crystal, symmetry, theory, ρ_calc [g/cm^3], ΔE vs. competing phases [meV/atom], cohesive energy Ec [eV atom⁻¹]
BrF, "P2_12_12_1, orthorhombic", r2SCAN+rVV10, 3.75, 36, 1.79
AcS2, "C2/m, monoclinic", DFT (r2SCAN), 5.86, 78, 5.23